DFT results

Within DFT-r2SCAN, cleavage through a sheet of Si on Ru sites in the (110) plane of RuAl in Pm-3m (1.99 Si per nm² or 1 per 4 primitive cells of the plane, neutral cell, cut between atomic planes 2.11 Å apart, with Ru and Al outermost on both sides) (remark: r2SCAN probably overstates the clean faces' magnetism) is found to have a traction at a rigid opening displacement of 0.25 Å of 25.4 GPa, a traction at a rigid opening displacement of 0.45 Å of 32.4 GPa, a traction at a rigid opening displacement of 0.54 Å of 32.9 GPa, a traction at a rigid opening displacement of 0.65 Å of 32.2 GPa, a traction at a rigid opening displacement of 0.9 Å of 27.3 GPa and a traction at a rigid opening displacement of 1.4 Å of 15.3 GPa.